{"compound": "amorphous H12Si108 (a-Si:H, 10 at.% H)", "system": "one CH4 molecule, at one cell's bottleneck, in a ring of 10 Si atoms, centred 2.05 Å from the nearest atom of the undisturbed glass, closest contact H to Si 1.78 Å", "method": "rev-vdW-DF2 on r2SCAN+rVV10 geometries", "remark": "not checked against measurements; a learned potential made the glass; bonds of the glass change; a lower path may be missing", "permeation barrier (highest point on the lowest-barrier path through the glass, relative to the free gas) [eV]": 4.75, "diffusion barrier (highest point on the lowest-barrier path through the glass, relative to the lowest-energy site) [eV]": 4.92}
{"compound": "the gas-phase ligand exchange IrH3F3 + SiH4 → IrH4F2 + SiH3F", "method": "CCSD(T)//ωB97X-D3(BJ)", "remark": "not checked against measurements; a species has a lower, rearranged form; strong spin-orbit coupling is left out; a species is a high-lying quartet, not what would really form", "298 K reaction enthalpy [kJ/mol]": -142.1}
{"compound": "MgO", "space_group": "Fm-3m", "system": "(Ti_Mg–N_O) defect complex, charge -1, spin 1, about C2 symmetry, nucleus: O with 5 Mg at 2.05 to 2.11 Å and 1 Ti at 2.20 Å, 2.2 Å from the atom with the most spin", "method": "HSE06", "Fermi contact hyperfine coupling a_iso of ¹⁷O [MHz]": 0.57, "uniaxial hyperfine constant b of the oxygen-17 nucleus (A∥ = a + 2b) [MHz]": -1.59, "¹⁷O quadrupole coupling constant [MHz]": -0.51, "EFG asymmetry parameter η": 0.34, "net spin within the atom's Voronoi cell [electrons]": 0.033, "atomic p spin population ρ_p (PAW sphere) [electrons]": 0.005}
{"compound": "amorphous mixed oxide of indium, gallium and zinc in the atomic proportions 3:1:1", "system": "O atom (bonded to 1 In and 2 Ga; 3.31 Å from the defect) at interstitial H (charge -1; as a hydroxyl; nearest metals Ga at 2.5 Å, In at 2.6 Å, In at 2.6 Å, Ga at 2.6 Å and In at 3.1 Å)", "method": "HSE06 on r2SCAN geometries", "remark": "such values missed their lab check; a learned potential made the glass; metals trap two of the electrons, and in HSE06 such forms are almost never as stable as charge +1", "¹⁷O quadrupole coupling C_Q (eQV_zz/h) [MHz]": 5.16}
{"compound": "one Zn atom adsorbed on θ-TaN(0001) with NH occupying every site of the next N layer", "system": "unreacted with the surface", "method": "RPBE", "remark": "the same calculation in r2SCAN+rVV10 missed its lab check; an idealized termination", "E_b = E_slab + E_atom − E_slab+atom [eV]": 0.00}
{"compound": "GaN(10-10) (clean surface)", "system": "F atom (bonded to C; F-C 1.37 Å; one of 4 alike) of intact adsorbed hexafluorobutadiene, coverage 1.01 per nm²", "method": "r2SCAN ΔSCF on r2SCAN+rVV10 geometries", "remark": "not checked against measurements", "F 1s core-level shift vs. gas-phase C4F6 (F bonded to C, F–C bond length 1.31 Å) [eV]": -3.61, "initial-state part of the F 1s shift (relative to F bonded to C in gaseous C4F6, F-C 1.31 Å) [eV]": -1.90, "final-state (screening) part of the F 1s shift (relative to F bonded to C in gaseous C4F6, F-C 1.31 Å) [eV]": -1.71}
{"compound": "amorphous mixed oxide of indium, gallium and zinc in the atomic proportions 1:1:2", "system": "Zn atom (bonded to 4 O; 3.87 Å from the defect) at an O vacancy holding two H (charge 0; as two H on metals; the missing O was bonded to 1 Ga and 2 Zn; nearest metals Ga at 1.9 Å, Zn at 1.9 Å, Zn at 2.1 Å, Zn at 3.1 Å and Ga at 3.3 Å)", "method": "LAK on r2SCAN geometries", "remark": "such values missed their lab check; a learned potential made the glass", "nuclear quadrupole coupling constant C_Q of ⁶⁷Zn [MHz]": -30.4}
{"compound": "reaction H2* + Cl* → HCl* + H* on Si-terminated PtSi(011) (axes b < a < c) precovered with 6.3 Cl per nm²", "system": "1.58 nm² cell", "method": "r2SCAN+rVV10//rev-vdW-DF2", "remark": "the same calculation in rev-vdW-DF2 missed its lab check on clean surfaces' barriers; the surface itself rearranges", "E_TS − E(separately adsorbed products) [eV]": 0.77}
{"compound": "a single Ag adatom on Al(111) under 1.5% of biaxial tension", "method": "transition-state theory on r2SCAN+rVV10", "remark": "not checked against measurements", "jump rate per path along the easiest diffusion direction at 25 °C [s⁻¹]": 6.6e+10}
{"compound": "gaseous Cu(OH)(iPr-amd)", "system": "name: (N,N'-diisopropylacetamidinato)(hydroxo)copper", "method": "ωB97M-V//ωB97X-D3(BJ)", "remark": "not checked against measurements; the double hybrid and the other functionals disagree", "vertical electron affinity (VEA) [eV]": 0.95, "electron affinity (adiabatic, anion rearranged) [eV]": 2.28}
{"compound": "ordered Ga0.875Al0.125As", "space_group": "F-43m", "system": "Cu_i, an ordered alloy", "method": "r2SCAN", "remark": "the guest may have taken a host atom's site", "net atomic charge of Cu from Bader analysis, defect charge state -1 [e]": 0.17}
{"compound": "gas-phase dissociation ZrCl3(hmds)⁻ → ZrCl3 + hmds⁻", "system": "hmds: bis(trimethylsilyl)amido", "method": "ωB97M-V//ωB97X-D3(BJ)", "remark": "not checked against measurements", "dissociation energy (T = 0 K) [eV]": 3.40}
{"compound": "ordered Hf0.5Zr0.5O2", "space_group": "Pc", "system": "(W_Hf–F_O) defect complex, polar orthorhombic phase, Hf and Zr in alternate (001) planes, charge -1, spin 1, on the O site with 2 Hf and 1 Zr at a mean 2.11 Å, about C1 symmetry, nucleus: O with 1 W at 2.05 Å, 1 Hf at 2.11 Å and 2 Zr at 2.13 to 2.22 Å, 2.05 Å from the atom with the most spin", "method": "HSE06", "¹⁷O A-tensor eigenvalue of smallest magnitude [MHz]": -0.42, "¹⁷O principal hyperfine coupling constant (middle by magnitude) [MHz]": -3.04, "¹⁷O A-tensor eigenvalue of largest magnitude [MHz]": 7.18, "core-polarisation term of the isotropic ¹⁷O HFCC [MHz]": 1.47}
{"compound": "amorphous Ga-Zn oxide (Ga:Zn = 5:1)", "system": "Ga atom (bonded to 4 O; 3.87 Å from the defect) at an O vacancy (charge 0; the missing O was bonded to 3 Ga; nearest metals Ga at 1.5 Å, Ga at 1.6 Å, Ga at 2.8 Å, Ga at 3.1 Å and Ga at 3.7 Å)", "method": "LAK on r2SCAN geometries", "remark": "such values missed their lab check; a learned potential made the glass", "⁷¹Ga QCC (C_Q) [MHz]": -34.3}
{"compound": "diffusion of the pair of substitutional Al and a vacancy on Si sites along the Σ3 (111)[1-10] symmetric tilt grain boundary in fluorite NiSi2", "method": "PBEsol", "remark": "not checked against measurements", "migration energy along [1-10] [eV]": 1.34, "migration energy along [11-2] [eV]": 1.34, "lowest-direction migration energy relative to bulk [eV]": 0.04, "migration barrier in the easiest direction minus the bulk's, plus the segregation energy [eV]": 1.23}
{"compound": "protolytic elimination of CH4 from Si(CH3)4 + PH3 to form CH3Si(CH3)2PH2 in the gas phase", "method": "r2SCAN-D4//ωB97X-D3(BJ)", "remark": "the same calculation in ωB97M-V missed its lab check on activation energies", "ΔH‡ (298 K, singlet path, vs. separated reactants) [kJ/mol]": 263.5}
{"compound": "hexagonal La2O3", "space_group": "P-3m1", "system": "(Vac_O–Ge_La) defect complex, charge +3, on the O site with 6 La at 2.73 Å and the O site with 4 La at 2.37 to 2.45 Å, atom: Ge with 4 O at 1.78 to 1.80 Å, part of the defect", "method": "PBEsol ΔSCF on r2SCAN geometries", "remark": "such values missed their lab check", "Ge 2p core-level shift with respect to Ge_La in the +1 charge state [eV]": 0.11}
{"compound": "zinc-blende CdTe", "space_group": "F-43m", "system": "Zr on Cd's site, net spin 0 μB at charge +2 and 1 μB at charge +1", "method": "DD-r2SCAN", "remark": "such barriers missed their lab check, and real ones can be far lower", "Marcus-theory energy barrier to electron capture, initial charge +2 [eV]": 0.35, "E_b,p (classical, CC diagram, q = +1 before capture) [eV]": 0.55, "Marcus barrier for hole capture in charge state +1 [eV]": 0.48}
{"compound": "fluorinated rutile SnO2(110), with 9.3 F per nm²", "system": "reaction Sn* + F* + HNMe2(g) → Sn(NMe2)* + HF(g) at a top Sn atom (originally bonded to 5 O and 1 F), 1.29 nm² cell", "method": "HSE06-D3(BJ)//r2SCAN+rVV10", "remark": "not checked against measurements; a ligand is more a radical than an anion; electrons also move or pair; its electronic state is in doubt; sensitive to the slab's thickness", "energy change on ligand uptake [eV]": -0.03}
{"compound": "adsorbed Co(CO)4 on CoSi(100) (mixed Co/Si termination, 13.7 Si/nm² preadsorbed)", "system": "1.17 nm² cell", "method": "rev-vdW-DF2", "remark": "the surface itself rearranges", "minimum adsorbate–surface Co–Si distance [Å]": 2.29, "minimum adsorbate–surface C–Si distance [Å]": 1.91, "minimum adsorbate–surface O–Si distance [Å]": 1.74, "d_max(Co-C) within the adsorbate [Å]": 2.16, "d_max(C-O) within the adsorbate [Å]": 1.40}
{"compound": "elementary step SiHCl3* → SiHCl2* + Cl* on RuSi(110) (CsCl structure, Ru/Si termination) precovered with 14.4 Si nm⁻²", "system": "0.97 nm² cell", "method": "RPBE//rev-vdW-DF2", "remark": "the surface itself rearranges", "E_TS − E(separately adsorbed products) [eV]": 1.46, "TS energy vs. gas-phase reactant [eV]": 1.20}
{"compound": "single H atom on freestanding 1L h-BN with one V_N defect", "system": "the relaxed defect's two sides differ, and one is called the upper", "method": "r2SCAN+rVV10", "remark": "barely checked against measurements", "E_ads at the preferred site (vs. isolated atom, > 0 if bound) [eV]": 4.03, "adsorption energy vs ½ H2 at the lowest-energy site [eV]": -1.70, "lowest-energy-site energy relative to adsorption on the pristine layer [eV]": -3.96}
{"compound": "gaseous LaCl2(OSiMe3)", "system": "name: dichloro(trimethylsiloxo)lanthanum", "method": "ωB97X-D3(BJ)", "Hirshfeld partial charge on lanthanum [e]": 1.01, "Hirshfeld charge on each Cl atom [e]": -0.35, "net Hirshfeld charge on the Me3SiO ligand [e]": -0.31}
{"compound": "Ru(10-10) with one top-layer Ru atom replaced by Co", "method": "RPBE on rescaled rev-vdW-DF2 geometries", "remark": "the same calculation in rev-vdW-DF2 missed its lab check on pure metals; its moment differs between functionals, so its structure may too", "E_sub (Co replacing Ru, vs. solid Ru and FM solid Co) [eV]": -0.10}